Calculated properties

* N substituting for Se in free-standing monolayer InSe: HSE (remark: not checked against measurements) formation energy when neutral (from N2 gas and solid Se) 3.29 eV
* substrate-free 1L 2H-MoS2 with one In adatom: rev-vdW-DF2 (remark: depends on the cell's size; a carrier spreads over the cell; not checked against measurements) formation energy when neutral (from solid In) 1.05 eV
* W vacancy in free-standing monolayer 2H-WSe2 under 2% biaxial tensile strain: HSE (remark: not checked against measurements) formation energy when neutral (from bcc W) 5.74 eV, formation energy when neutral (W-rich) 5.74 eV, formation energy when neutral (Se-rich) 3.83 eV
* Ti on Mo's site in free-standing monolayer 2H-MoSe2: HSE (remark: not checked against measurements) formation energy when neutral (from hcp Ti and bcc Mo) -0.30 eV